Calculated properties

* Ba2CdB6O12 [R-3], electrons: r2SCAN + SOC S at carrier concentration 1e+18 cm⁻³ and T = 600 K -510 μV/K, S at carrier concentration 1e+19 cm⁻³ and T = 600 K -314 μV/K, S at carrier concentration 1e+20 cm⁻³ and T = 600 K -136 μV/K
* Cd₂UO₅ [C2/c]: r2SCAN root-mean-square displacement of oxygen atoms along a at 298 K 0.112 Å, rms vibrational amplitude of O in the b direction at 298 K 0.115 Å, u_rms,∥c(O, 298 K) 0.120 Å
* MgWO₄ [C2/c], at T = 300 K: r2SCAN+rVV10 κ_L along a in a single 100 nm grain 5.2 W/mK, single-grain lattice thermal conductivity κ_l (b axis, 100 nm grain) 1.2 W/mK, κ_L ∥ c (within one 100 nm grain) 5.7 W/mK
* SmPS [Pnma], at T = 300 K: r2SCAN phononic part of the thermal conductivity for heat flow along the crystallographic a axis 6.5 W/mK, lattice thermal conductivity along the b axis 8.3 W/mK, c-axis phonon thermal conductivity k_ph 3.3 W/mK
* InGeTe₃ [R3̄], at T = 300 K: r2SCAN+rVV10 upper cut-off frequency enclosing 50% of the integrated spectral thermal conductivity κ(ω) for 100 nm grains 34 cm⁻¹, upper cut-off frequency enclosing 90% of the integrated spectral thermal conductivity κ(ω) for 100 nm grains 63 cm⁻¹
* MoAl₄ [Cm], at T = 600 K: r2SCAN percentage ratio of third-order to harmonic forces under classical thermal sampling 20, percentage share of four-phonon interactions in the scattering of heat-conducting phonons 9, percentage of κ_lat carried by phonon coherences 23
* Ca₃(AsO₄)₂ [R3̄m], free holes: HSE06 + SOC S at carrier concentration 1e+18 cm⁻³ and T = 900 K 860 μV/K, S at carrier concentration 1e+19 cm⁻³ and T = 900 K 662 μV/K, S at carrier concentration 1e+20 cm⁻³ and T = 900 K 464 μV/K, S at carrier concentration 1e+21 cm⁻³ and T = 900 K 268 μV/K
* Ba₃SiS₅ [Pnma], at T = 600 K: r2SCAN+rVV10 phononic part of the thermal conductivity for heat flow along the crystallographic a axis 0.60 W/mK, lattice thermal conductivity along the b axis 0.71 W/mK, c-axis phonon thermal conductivity k_ph 0.66 W/mK